{"compound": "amorphous SnO2", "system": "reaction Sn-O + H2O → Sn-OH + H-O of one molecule with one Sn-O bond, at one 2.22 Å bond picked as typical, with the attacked Sn bonded to 7 O, and the leaving O to 3 Sn at angles of 113° and 139° to the bond", "method": "transition-state theory on r²SCAN+rVV10", "remark": "not checked against measurements; a learned potential made the glass; other bonds change too; may be several orders of magnitude too high; the search is unsure in glasses with a metal; the attacked bond doesn't fully break; no tunnelling or back reaction", "log10 of the rate constant in s⁻¹ (once the molecule is beside the bond, 25 °C)": -10.0, "log10 of the rate per bond in s⁻¹ (in equilibrium with the gas at 1 bar, 25 °C)": -29.8}
{"compound": "Au(100) + 5.9 Cl/nm² (adsorbed on the bare surface)", "system": "reaction 1/2 Cl2(g) → Cl(surface), surface area of 1.34 nm² per cell", "method": "RPBE//r²SCAN+rVV10", "remark": "r2SCAN+rVV10 missed its lab check", "mean reaction energy (from zero up to this coverage) [eV]": -0.77, "mean reaction energy (from 3.0 per nm² up to this coverage) [eV]": -0.69}
{"compound": "InSb (F-43m) at a substitutional Be doping level of 2.3×10²⁰ cm⁻³ (In-site dopant fraction x = 1.56%)", "system": "neutral dopants in a periodic supercell, lattice constants fixed at the undoped r2SCAN+rVV10 values, without SOC", "method": "LAK on r²SCAN geometries", "remark": "not checked against measurements", "Fermi level below the valence band edge (undoped host with as many holes in jellium) [eV]": 0.126}
{"compound": "the reaction TiCl* → Ti* + Cl* on Si/Ti-terminated Ti5Si3(0001)", "method": "rev-vdW-DF2", "Ti-Cl distance in the transition state (breaking bond) [Å]": 2.94, "magnitude of the transition state's imaginary frequency (rigid slab) [cm-1]": 96, "net Bader charge on the adsorbate in the transition state [e]": 0.22, "zero-point correction to the forward barrier [eV]": -0.01}
{"compound": "baddeleyite (zirconium oxide)", "system": "Cl-Nb pair (ClO–NbZr), charge -2, on the O site with 3 Zr at 2.05 to 2.16 Å, atom: O with 3 Zr at 2.04 to 2.28 Å and 1 Nb at 2.23 Å, 2.2 Å from the defect", "method": "HSE06 ΔSCF on r²SCAN geometries", "remark": "such values missed their lab check", "core-level O 1s binding-energy shift (relative to the same site in the perfect crystal) [eV]": -0.83, "core-level O 1s binding-energy shift (relative to the mean over O's sites in the perfect crystal) [eV]": -0.58}
{"compound": "zircon (ZrSiO4)", "system": "F-vacancy pair (FO–VO), charge +3, atom: F with 2 Zr at 2.11 to 2.22 Å and 2 O at 2.43 to 2.54 Å, part of the defect", "method": "PBEsol ΔSCF on r²SCAN geometries", "remark": "such values missed their lab check, which had only other elements", "core-level F 1s binding-energy shift (relative to F on O's site at charge +1) [eV]": -2.57}
{"compound": "the reaction CH3CH(CH3)OH* → CH3CH(CH2)OH* + H* on Rh(111) precovered with 1.9 (Cp) per nm²", "system": "1.57 nm² cell", "method": "harmonic transition-state theory on RPBE//rev-vdW-DF2", "remark": "may be too fast, as any rise to the separated fragments isn't counted; the reactant is unbound in this method, so this means little", "log10 of the forward rate constant in s⁻¹ (200 °C)": 1.1, "log10 of the forward rate constant in s⁻¹ (300 °C)": 3.1, "log10 of the forward rate constant in s⁻¹ (400 °C)": 4.5}
{"compound": "amorphous phase of In-Ga-Zn-O with 3:1:1 cation stoichiometry", "system": "O atom (of a hydroxyl; neighbours In at 2.20 Å (which has 5 O), In at 2.22 Å (5 O), In at 2.40 Å (6 O); H at 1.003 Å; 1.0 Å from the defect) at interstitial H (charge +1; as a hydroxyl; nearest metals In at 2.6 Å, Ga at 2.7 Å, In at 2.7 Å, In at 2.8 Å and In at 2.8 Å)", "method": "LAK on r²SCAN geometries", "remark": "such values missed their lab check; a learned potential made the glass; the sign means little, as η is near 1", "quadrupole coupling C_Q of ¹⁷O [MHz]": -3.65, "field-gradient asymmetry η": 0.87}
{"compound": "alpha-Al2O3", "space_group": "R-3c", "system": "Mg on Al's site next to N on O's site, charge +2, C1 symmetry, atom: the defect's Mg, with 5 O and 1 N as neighbours", "method": "r2SCAN", "single-atom (Einstein) wavenumber (stiffest axis, with all other atoms held) [cm-1]": 534, "single-atom (Einstein) wavenumber (middle axis, with all other atoms held) [cm-1]": 389, "single-atom (Einstein) wavenumber (softest axis, with all other atoms held) [cm-1]": 379}
{"compound": "SiH3CH3(ad) → SiH2CH3(ad) + H(ad) on NiSi(111) (Ni/Si-terminated) with dmap precoverage 1.9 nm⁻²", "system": "1.54 nm² cell, dmap: 1-dimethylamino-2-propoxide", "method": "optB88-vdW//rev-vdW-DF2", "remark": "the same calculation in rev-vdW-DF2 missed its lab check on clean surfaces' barriers; the layer rearranges into a lower form than its reference; the layer has a lower arrangement that the search missed; the saddle has no imaginary mode on a rigid slab; the barrier may be too low, as DFT didn't follow the whole path", "reverse activation barrier from the separately adsorbed products [eV]": 1.27}
{"compound": "gaseous C2Cl4", "system": "name: tetrachloroethylene", "method": "G0W0@ωB97X-D3(BJ)//ωB97X-D3(BJ)", "binding energy of occupied level 1 (counted from the highest, with levels of like energy grouped) [eV]": 9.6, "binding energy of occupied level 2 (counted from the highest, with levels of like energy grouped) [eV]": 11.5, "binding energy of occupied level 3 (counted from the highest, with levels of like energy grouped) [eV]": 12.4, "binding energy of occupied level 4 (counted from the highest, with levels of like energy grouped) [eV]": 12.7, "binding energy of occupied level 5 (counted from the highest, with levels of like energy grouped) [eV]": 13.0, "binding energy of occupied level 6 (counted from the highest, with levels of like energy grouped) [eV]": 13.6}
{"compound": "(CH3)2NNH2(ads) → N(CH3)2(ads) + NH2(ads) on F-covered Ru(0001), initial F coverage 11.8 atoms nm⁻²", "system": "in-plane cell area 1.02 nm²", "method": "harmonic transition-state theory on rev-vdW-DF2", "remark": "this method missed its lab check on clean surfaces' barriers; the barrier may be too high, as the path starts above the reactants' lowest state; any barrier to entering the layer is left out; may be too fast, as any rise to the separated fragments isn't counted", "log10 of the reaction probability per collision from the gas (300 °C, if the layer doesn't block it)": -1.5}